Computed values

TiGeO₄ [No. 12], (100) surface plane, 14.0 Å thick by DFT-PBEsol => electron affinity 4.19 eV
AuBiAs [No. 198], (001) surface plane, 6.6 Å thick by BLYP => electron affinity 4.12 eV
Na3Ba3AsSb2, (10-10) film, about 7 Å thick (on the ordered crystal's own axes), with Sr for the outermost Ba by HSE12 => electron affinity 2.85 eV
Cs₄CrTe₄ [No. 121], (110) surface plane, 21.2 Å thick by BEEF-vdW => electron affinity 3.15 eV
Ga₅N₂P₃ [No. 44], (100) surface plane, 3.6 Å thick by HSEsol => electron affinity 3.36 eV
FrInO2 [I-42d], (110) surface, 20.2 Å film by HISS (remark: doubtful: the cell may not be fully relaxed) => electron affinity 2.32 eV
LiAlTe₂ [No. 122], (110) surface plane, 20.2 Å thick by DFT (r2SCAN) => electron affinity 3.39 eV
MnPt₃O₈, neutral V_O center (next to 1 Mn and 2 Pt) in a sheet, 36-atom simulation cell by DFT-PBEsol (remark: not the ground state) => electron affinity 6.12 eV